According to r2SCAN, an O atom (bonded to 4 Zn; 3.84 Å from the defect) at an O vacancy with one H 2.4 Å away (charge -1; as H on metal; the missing O was bonded to 1 In and 3 Zn; the metals nearest to the vacant site are In at 1.7 Å, Zn at 1.8 Å, Zn at 2.0 Å, Zn at 2.3 Å and In at 3.3 Å) in amorphous InZnO_x (In/Zn = 1/3) (remark: not checked against measurements; a learned potential made the glass; it may ionize in a larger cell; metals trap two of the electrons, and in HSE06 such forms are almost never as stable as charge +1; without the cell's charged background, about 0.2 eV higher per unit of positive charge; with the core hole its sign may differ) has an initial-state O 1s binding energy relative to the average for oxygen in the defect-free film of -0.70 eV and an initial-state O 1s core-level shift (CLS) from the same atom's binding energy in the pristine structure of -0.10 eV.
At the HSE06 level, the Li–Zr complex (LiGa–ZrGa) in monoclinic gallia (in its lowest form at each charge) (remark: not checked against measurements) shows a min eig(Pij), elastic dipole tensor, q = -1, EF − E_VBM = 0 (positive for expansion) of 11.7 eV, an elastic dipole tensor, middle principal component, q = -1, EF at VBM, positive if the defect expands the lattice of 12.1 eV and a maximum eigenvalue of the elastic dipole tensor Pij for q = -1 and EF = E_VBM (positive = expansive) of 13.8 eV.
According to PBEsol on HSE06 geometries, the N–S complex (NO–SO) in monoclinic hafnium dioxide (charge 0, spin 1/2, on the O site with 4 Hf at a mean 2.20 Å and the O site with 3 Hf at a mean 2.08 Å, about C1 symmetry, nucleus: S with 5 Hf at 2.43 to 3.07 Å, 1 N at 2.49 Å and 3 O at 2.62 to 2.72 Å, part of the defect, 2.49 Å from the atom with the most spin) (remark: this charge is never the stable one; the isotropic part lacks core polarization) has an isotropic component of the sulfur-33 hyperfine interaction of 55.8 MHz and a b(³³S) [A∥ = a + 2b] of 39.9 MHz.
According to PBEsol, the band of the umbrella of CH3 bonded to C (one mode per cell) at the reacting site after the step Ru(EtCp)2 → C14H17Ru* + H* (Ru(EtCp)2 dissociates at a C-H bond of an ethyl's CH3) on uncovered (111) face of iridium (1.0 nm² cell) (remark: not checked against measurements; the product may have lower forms) has an out-of-plane IR intensity per cell of 0.0 km/mol.
According to RPBE on rescaled r2SCAN geometries, a free-standing (11-20) slab, 1.48 nm thick, of Pd2Al3 (P-3m1, no. 164) (7 atomic layers, 300 K, current along [1-100]) (remark: not checked against measurements) has a ballistic conductance per unit width of 10.4 G₀/nm, a Sharvin conductance per unit area of 0.539 ×10¹⁵ S/m², a conductance per unit cross section relative to bulk in the ballistic limit of 0.963 and an electrical conductivity normalized to the bulk value for the same constant relaxation time of 0.627.
According to RPBE at r2SCAN's lattice, the Be–O complex (Be_Si–O_i) in 4H-carborundum (P6_3mc, no. 186) (4H polytype, charge -1, Cs symmetry, local vibrational mode: the 2nd highest of 4, mostly of atoms other than the defect's O and Be) has a harmonic frequency of 1010 1/cm.
At the harmonic transition-state theory on optB88-vdW//rev-vdW-DF2 level, the reaction ScCp3* → Sc(cyclo[CCHCHCHCH])Cp2* + H* on Al/Sc-terminated Al3Sc(111) precovered with 6.9 H per nm² (2.03 nm² cell) (remark: the same calculation in rev-vdW-DF2 missed its lab check on clean surfaces' barriers; the surface itself rearranges; the search may have missed a lower arrangement of the layer; only an estimate, as no saddle converged; may be too fast, as any rise to the separated fragments isn't counted) shows a log10 kf(200 °C) in s⁻¹ of 7.8, a log10 kf(300 °C) in s⁻¹ of 8.6 and a log10 kf(400 °C) in s⁻¹ of 9.2.
According to r2SCAN, an O atom (bonded to 2 In and 2 Zn; 2.62 Å from the defect) at an O vacancy (charge 0; the missing O was bonded to 2 In and 2 Zn; nearest metals In at 1.5 Å, Zn at 2.0 Å, In at 2.5 Å, Zn at 2.5 Å and Zn at 3.3 Å) in amorphous In-Zn oxide (In:Zn = 1:5) (remark: such values missed their lab check; a learned potential made the glass; includes a lasting rearrangement of the glass) has a ¹⁷O quadrupolar coupling constant C_Q of 3.51 MHz and an EFG asymmetry parameter η of 0.38.
According to HSE06, the In–vacancy complex (InGe–VGe) in germanium (at the measured lattice, charge -2, spin 1/2, about C2h symmetry, nucleus: Ge with 4 Ge at 2.45 to 2.49 Å, 4.61 Å from the atom with the most spin, mean of 2 alike) (remark: probably depends on the cell's size; sensitive to the k-mesh; the isotropic part lacks core polarization) has an a_iso(⁷³Ge) of 2.34 MHz and a ⁷³Ge axial hyperfine parameter b (defined by A∥ = a + 2b) of 0.18 MHz.
According to PBEsol, randomly distributed substitutional Sn on W sites in wolfram (Im-3m, no. 229) (3.0 per 100 lattice sites) has a minimum interatomic distance r_min for Sn-Sn pairs of 2.87 Å, a minimum Sn–W nearest-neighbor distance of 2.73 Å and a minimum interatomic distance r_min for W-W pairs of 2.61 Å.
At the TASK on r2SCAN geometries level, ZnO (space group P63mc) doped with 2.6×10²¹ cm⁻³ Ge (6.25% of the Zn sublattice) (periodic array of neutral dopants, at the undoped r2SCAN lattice, site symmetry m, no spin-orbit coupling) (remark: not checked against measurements) shows a valence-band shift ΔEv relative to the undoped crystal, aligned at the host cores of -0.077 eV, an unfolded spectral weight of the valence band maximum of 66 % and a fraction of the valence band edge state on germanium of 0.6 %.
According to r2SCAN ΔSCF on HSE06 geometries, an O atom (bonded to 1 S at 1.62 Å and 2 Al at 1.81 to 1.95 Å; bonded to the added S; 3.8 Å into the amorphous Al2O3 from the interface) at an O vacancy with added S (charge +4; 5.3 Å into the amorphous Al2O3 from the interface) in a stack of a-Al2O3/a-InGaZnO4 stack (remark: atoms' shifts narrowly missed their lab check; one small model of the interface; includes a wider rearrangement of the stack; atoms move off their sites; a final state kept from drawing electrons into an empty level) has an EB(O 1s, with defect) − EB(O 1s, same atom without defect) of 3.62 eV.
According to r2SCAN, the Ti-S complex formed by replacing two Mo atoms with one Ti and one S in molybdenum (Im-3m, no. 229) (108-site supercell, 2.47 Å apart, on lattice sites 2.73 Å apart, sharing no host neighbours) has a d_min(S-Mo) of 2.59 Å and a S off-site displacement of 0.32 Å.
According to r2SCAN+rVV10, initially clean anatase TiO2(001) after substitution of 3.1 O atoms per nm², each by 2 Br (1.28 nm² cell) (remark: a rebuilt layer, which a real surface needn't reach; the starting surface has a lower form) has a Q_Bader (mean) of added Br bound to 1 Ti of -0.51 e and an average Br–Ti bond length of added Br bonded to 1 Ti of 2.394 Å.
According to r2SCAN+rVV10, the band of the skeletal bend at CH bonded to two C and Hf (mixed with the bend of CH bonded to two C and Hf; skeletal bend at Hf bonded to five C, two N and two Si; the higher in wavenumber of 2 such; one mode per cell) at the reacting site after the step HfCp(NMe2)3 → Hf(C5H5)(NMe2)2* + NMe2* on bare Si(100), with buckled dimers (p(2×2)) (1.2 nm² cell) (remark: not checked against measurements; the product may have lower forms) has an out-of-plane IR intensity per cell of 0.3 km/mol.
According to r2SCAN, an unsaturated bond on a Si atom bonded to three other Si atoms, close to the interface of HfSiO4 on Si(001) (0.6 Å into the Si from interface 1, the upper (001) face of Si against HfSiO4, total charge 0, reaction: Si• + H2S → Si-SH + H) (remark: one path at one site in one model; the released atom ends up bonded, not free; an end point may not be fully relaxed; the path dips below its start; not checked against measurements) has an energy of the reaction-path starting point relative to the neutral dangling bond and H2S at infinite separation of 0.39 eV.
According to r2SCAN, a Zn atom (bonded to 4 O; 3.76 Å from the defect) at an O vacancy (charge +2; the missing O was bonded to 2 Ga and 1 Zn; nearest metals Ga at 2.7 Å, Ga at 3.2 Å, Ga at 3.3 Å, Zn at 3.4 Å and Ga at 3.5 Å) in amorphous GaZnO_x (Ga/Zn = 1/1) (remark: not checked against measurements; a learned potential made the glass; includes a lasting rearrangement of the glass; without the cell's charged background, about 0.2 eV higher per unit of positive charge; with the core hole its sign may differ) has an initial-state Zn 1s binding energy relative to the average for zinc in the defect-free film of -0.01 eV and an initial-state Zn 1s core-level shift (CLS) from the same atom's binding energy in the pristine structure of -0.23 eV.
At the rev-vdW-DF2 level, single Sb adatom on a freestanding 1T-ZrS2 monolayer (remark: not checked against measurements) shows a formation energy in the neutral charge state (μ_Sb from bulk Sb) of 1.79 eV.
At the RPBE level, a single Al adatom at an A-type step on Al(111) with Zn in every other edge site (remark: the same calculation in r2SCAN+rVV10 missed its lab check on metal adatoms; the adatom is metastable, as it's lower once it enters or rearranges the surface; the added element's arrangement is assumed) shows an adsorption energy at the base of the step, with respect to an isolated atom (negative means binding) of -3.046 eV.
At the r2SCAN level, the C–F complex (CSi–FO) in α-quartz silicon dioxide (net spin 1 μB at charge 0 and 0 μB at charge -1, in a metastable form at charge -1) (remark: it has rearranged away from the named sites; this method missed its lab check) shows an acceptor ionization energy (0/-1) of 5.57 eV and an E_CBM - E(0/-1) of 1.04 eV.
According to HSE06 ΔSCF on r2SCAN geometries, an O atom (of a hydroxyl; neighbours In at 2.16 Å (which has 5 O), In at 2.36 Å (6 O); H at 0.976 Å; 0.98 Å from the defect) at interstitial H (charge +1; as a hydroxyl; nearest metals In at 2.6 Å, In at 2.6 Å, In at 3.0 Å, In at 3.4 Å and In at 3.4 Å) in amorphous InGaO_x (In/Ga = 1/1) (remark: a learned potential made the glass; without the cell's charged background, about 0.2 eV higher per unit of positive charge) has an O 1s core-level shift (CLS) from the mean O binding energy in the pristine film of 1.18 eV.
At the HSE06 on r2SCAN geometries level, an In atom (neighbours O at 2.07, 2.15, 2.19, 2.19, 2.20 and 2.48 Å; nearest metal Zn at 2.91 Å; 5.59 Å from the defect) at an O vacancy with one H 2.7 Å away (charge 0; as H on metal; the missing O was bonded to 2 In and 2 Zn; the metals nearest to the vacant site are In at 2.0 Å, Zn at 2.0 Å, In at 2.2 Å, Zn at 2.7 Å and Ga at 3.6 Å) in non-crystalline In–Ga–Zn oxide with [In]:[Ga]:[Zn] = 5:1:6 (remark: a learned potential made the glass; this form is never the stable one in HSE06) shows an integrated s spin density within the atom's PAW sphere of 0.002 electrons, a l = 1 projected spin population in the atom's PAW augmentation sphere of 0.002 electrons and a d component of the site-projected spin magnetisation (PAW sphere) of 0.001 electrons.
At the harmonic transition-state theory on RPBE//rev-vdW-DF2 level, the reaction CH3OH* → CH3O* + H* on Ru(10-15) precovered with 8.9 CO per nm² (1.35 nm² cell) (remark: the layer rearranges into a higher form than its reference, and a lower one may exist; the search may have missed a lower arrangement of the layer; the reactant is unbound in this method, so this means little) shows a log10 kf(200 °C) in s⁻¹ of 8.9, a log10 kf(300 °C) in s⁻¹ of 9.7 and a log10 kf(400 °C) in s⁻¹ of 10.2.
According to RPBE//rev-vdW-DF2, the reaction Zr(C2H5)Cp2Cl* + H* → ZrCp2Cl* + C2H6* on Al-terminated D023-ZrAl3(110) (remark: a lower minimum lies just before the saddle) has a reaction barrier referenced to the separately adsorbed reactants of 1.04 eV.